First-principles data

InGaAlN₃ [P3m1, No. 156], neutral N vacancy (next to 1 Al and 3 In), supercell size: 36 atoms, reference: pure elements; SevenNet-l3i5+D3(BJ) (machine-learned potential); formation enthalpy: 1.8 eV
1T-HfS2 [P-3m1], neutral Hf vacancy, under -3% of biaxial strain in the (0001) plane, 27-atom cell; PBE+D3(BJ) (remark: doubtful: the cell, or its vacuum, may be too small for this result); calculated widest DOS gap near the Fermi level E_F: 0.786 eV; calculated ε(lowest unoccupied) − ε(highest occupied): 0.786 eV [measured: undoped HfS2 (P-3m1): band gap 1.96 eV]
(101̄0) ZrSiC₂ surface [P6₃mc, No. 186], 14.2 Å slab; GGA-PBEsol; surface energy per unit area: 1.0 J m-2
(110) zinc-blende CdTe surface [F4̄3m, No. 216], 11.7 Å slab; GGA-PBE; surface energy per unit area: 0.2 J m-2
(100) FeNiGeSi surface [P2₁, No. 4], 4.5 Å slab; GGA-PBE (remark: doubtful); nearest-neighbor distance averaged over all atoms: 2.358 angstrom; slab thickness between the outermost nuclei: 3.053 angstrom; shortest nearest-neighbor distance: 2.294 angstrom
Al₄AsSb₃ [R3m, No. 160]; GGA-PBEsol; heat of formation: -0.2 eV per atom
β-LiAl [Fd3̄m, No. 227], substitutional Cu impurity at the Li site, 1 of 16 replaced; r2SCAN+D4; energy of substitution: 0.6 eV
B₂NP [R3m, No. 160]; PET-OMAD-S (machine-learned potential); heat of formation: -0.4 eV per atom
Au₂AgSn [Cmcm, No. 63]; PET-OMAD-S (machine-learned potential); frequency of the lowest Γ-point optical mode (negative values denote imaginary frequencies): 10.62 cm-1
AuGa, (001) film, about 10 Å thick, with Zn for the outermost Ga; GGA-PBE; work function Φ: 4.3 eV
(112̄0) NaYAsBr surface [R3m, No. 160], 12.4 Å slab; HSE06@PBE; calculated band-gap energy: 2.4 eV
(111) L12 LaPb₃ surface [Pm3̄m, No. 221], 5.7 Å slab; revPBE (remark: doubtful); N(E) within ~0.2 eV of E_F: 0.813 states/eV per atom